Simulation summary

| Compound | Space group | Theory | Remark | Energy of formation [eV/atom] |
|---|---|---|---|---|
| orthorhombic ZnCu2La2 | Immm | HSE06 | doubtful: it includes the strain energy of another functional's geometry | -0.2 |
| hexagonal Ag2Na2SeTe | P-6m2 | LDA | - | -0.5 |
| cubic PtRhGe | F-43m | HSE06 | - | -0.7 |
| rhombohedral SnSiSe3 | R-3 | vdW-DF3-opt1 | - | -0.3 |
| V4Mo3W | Fmmm | RPA@r2SCAN | - | -0.1 |
| rhombohedral In2LaNaCl6 | R3 | optB88-vdW | - | -2.1 |
| LuAsSSe3 | P1 | AM05 | - | -0.6 |
| Pb2Se3S | Pm | PBEsol | - | -0.3 |